First-principles data

r2SCAN+SOC run on TaPd12Sn3 intermetallic in No. 123, Al_Sn (site 2 of 2), 1 in 6 (remark: doubtful: it includes the strain energy of another functional's geometry) finished: substitution energy E_sub = -0.69 eV
LDA run on (110) TcRb2Cl2I4 surface in No. 12, 6.1 Å film (remark: doubtful: it includes the strain energy of another functional's geometry) finished: surface energy per unit area = 0.16 J m-2